At the MACE-MPA-0 (machine-learned potential) level, Ga3Co6NbTa2 [Immm] shows an E_form of -0.3 eV/atom.
According to r²SCAN, Nb2TaC2 [R-3m] has a near-Fermi-level density of states (DOS, window half-width ≈ 0.2 eV) of 0.337 states/eV per atom, an isotropically averaged Drude plasma energy of 5.054 eV, an intraband plasma frequency ω_p (E ∥ ab) of 4.550 eV, a ħω_p,c of 5.934 eV, a product of resistivity and electron mean free path, averaged over directions of 12.90 10⁻¹⁶ Ω m² and a resistivity–mean free path product in the basal plane of 15.27 10⁻¹⁶ Ω m².
At the HISS+SOC level, Cu2ScYO4 [P-3m1] shows a calculated E_g^dir of 4.462 eV.
According to r²SCAN, ThCs2IBr5 [Cm] has a crystal density of 4.553 g/cm³, a mean NN distance of 3.107 Å, an a-axis lattice constant of 14.21 Å, a unit-cell edge length b of 8.036 Å, a c of 6.544 Å and a conventional unit cell angle β of 90.80 degrees.
According to QSGW, TlNaS [P3m1] has a calculated band gap of 2.9 eV.
At the AK13 level, rutile SnO2 [P42/mnm] shows a calculated band gap of 2.0 eV. In experiments on SnO2 (P42/mnm), the band gap is 3.6 eV (rutile, single crystal).
According to optB88-vdW, Ag4PdSr [P-6m2] (remark: doubtful: it includes the strain energy of another functional's geometry) has an E_form of -0.3 eV/atom.
At the r²SCAN level, ordered Sn0.5Ge0.5 [Imm2] shows a volume per atom of 29 Å³ per atom.
According to RPA@PBEsol, Pd2Fe2Cr [Fmmm] (remark: doubtful: it includes the strain energy of another functional's geometry) has an alloy formation enthalpy from the I4/mmm parent compounds Cr3Pd2 and Fe3Pd2 of 63.52 meV/atom.
At the PET-OMat-S (machine-learned potential) level, Cu2CdSiSe4 [Pmn21] (+6.75% shear strain between [100] and [001]) shows a strain energy E_s of 6.989 meV/atom and a σ_shear of 1.420 GPa.
At the SevenNet-l3i5 (machine-learned potential) level, AlKTe2 [C2/c] shows a volume per atom of 38 Å³ per atom.
At the r²SCAN level, Zr3N4 [R-3m] shows an a-axis lattice constant of 3.435 Å, a c of 25.36 Å, a crystal density of 6.339 g/cm³ and a mean NN distance of 2.152 Å. In the lab, Zr3N4 (phase not stated) shows a density of 5.9 g/cm³.
At the PBEsol level, Sc2SiGeO7 [Cm] (remark: without LO-TO splitting) shows an ω_max(Γ) of 1068 cm⁻¹.
According to PBEsol, Sr4MgAg [P4/mmm] has an incompressibility of 19 GPa.
At the PET-OMAD-S (machine-learned potential) level, Mo5Nb2Ta [I4/mmm] shows a volume per atom of 16 Å³ per atom.
According to r²SCAN, NaNCO [R-3] (with the lattice vectors of AgNCO) has a mean NN distance of 1.476 Å.
At the PBEsol level, Sn2ClF5 [I4mm] (with the lattice vectors of Pb2ClF5) shows a calculated band gap of 2.8 eV.
At the HSE06+D3 level, CO2 [R-3m] (P = 3 GPa) shows a calculated E_g^dir of 9.577 eV.
At the r²SCAN+D3(BJ) level, Mg2CaI6 [C2/m] shows an E_form of -1.7 eV/atom.
At the PET-OMAD-S (machine-learned potential) level, BaCaZn2Si2 [P-3m1] (on the lattice of BaCaZn2Ge2) (remark: without LO-TO splitting) shows an ω_max(Γ) of 275 cm⁻¹.
According to rVV10, HfPt3S8 [P-3m1] (-3% biaxial strain in the (0001) plane) (remark: without LO-TO splitting) has an ω_max(Γ) of 336 cm⁻¹.
At the rMGGAC level, NaTl2NbSe4 [I-42m] shows a calculated band gap of 2.2 eV.
At the HSE06 level, monoclinic Ga2S3 [Cc] (-1% uniaxial strain along [010]) shows a longest center-to-vertex distance in the Ga coordination polyhedron of 2.335 Å and a mean ε_trans of 0.218 %.
According to r²SCAN, TiNbMoCu [F-43m] (-1% biaxial strain in the (001) plane) has a volume per atom of 15 Å³ per atom.
According to r²SCAN, Ba2MgV2O8 [R-3m] has a volume per atom of 15 Å³ per atom.
According to LDA, SnGeSi4 [Imm2] has an E_form of 0.1 eV/atom.
According to PBEsol, CuAu2Zn [P4/mmm] has a near-Fermi-level density of states (DOS, window half-width ≈ 0.2 eV) of 0.306 states/eV per atom, a G_VRH of 30.77 GPa, a VRH-averaged elastic modulus E of 86.69 GPa, an elastic constant C11 of 204.6 GPa, an elastic constant C12 of 121.6 GPa and an elastic constant C13 of 151.4 GPa.
At the PBEsol level, RbCsH4As2 [Pm] shows a harmonic average of the effective mass of holes over crystal directions of 0.512 mₑ.
According to HSE06, Al5P2As2Sb [I-4m2] has a calculated E_g^dir of 1.776 eV.
At the PBEsol level, PtHf [Pmma] (remark: without LO-TO splitting) shows an ω_max(Γ) of 152 cm⁻¹.
At the BEEF-vdW level, Zn2Mg2Ba [C2/m] shows a near-Fermi-level density of states (DOS, window half-width ≈ 0.2 eV) of 0.733 states/eV per atom.
According to GW (G₀W₀@PBEsol), CaSc2HfO6 [R-3] has a calculated band gap of 6.7 eV.